First-principles data

r²SCAN gives ordered Ag₅ZnAs₀.₅P₀.₅ in #139 a mean atomic volume of 17.9 Å³/atom.
PET-OMAD-S (machine-learned potential) gives the (010) surface plane of AlAu₆Y in #12 (4.3 Å film) an E_surf of 1.07 J/m2.
HSE predicts that a copper substitutional on iron in full-Heusler AlCo₂Fe (25% Cu) has an average DOS within approximately ±0.4 eV of the Fermi level of 0.216 states/eV per atom, a DOS spin polarization near EF of 13.31 %, a M_tot per cell of 19 μ_B and a highest spin magnetic moment among all atomic sites of 3.190 μ_B.
r²SCAN gives a neutral vacancy on the niobium sublattice (site 2 of 3) in Mo₄Nb₃ in #160 (28-atom cell, Mo-rich) (remark: doubtful) a formation enthalpy of 3.39 eV.
r²SCAN predicts that SnPbHgO2Cl2 in Cm has a mean interatomic distance between lead and its 3 nearest neighbouring atoms of 2.450 Å and a mean interatomic distance between tin and its 3 nearest neighbouring atoms of 2.252 Å.
r2SCAN+D3(BJ) predicts that a nanosheet of gallium(III) sulfide in #36 (2 layers) has a calculated band gap Eg of 2.28 eV. When bulk Ga2S3 (Cc) is measured, the band gap is 3.2 eV.
rev-vdW-DF2 gives the (100) surface plane of Pd₂Ta in #71 (5.7 Å film) (remark: doubtful: it includes the strain energy of another functional's geometry) an E_surf of 2.59 J/m2.
r²SCAN gives a silicon substitutional on germanium (site 1 of 3) in AsCu₄Ge₃La₂ in #99 (1 in 9) a unit-cell edge length a of 4.215 Å, a c-axis lattice parameter of 10.15 Å, an average of the 5 shortest interatomic distances from the doping site of 2.395 Å and a volumetric strain based on volume per atom of -0.497 %.